DFT results

A Ga atom (bonded to 4 O at 1.82 to 1.89 Å) in InGaZnO4 (amorphous, low density, 5.53 g/cm³) (defect-free, melt-quenched sample 7) was studied in r2SCAN with semicore states (remark: such values missed their lab check; a learned potential made the glass), where its quadrupole coupling C_Q of ⁷¹Ga equals 15.0 MHz.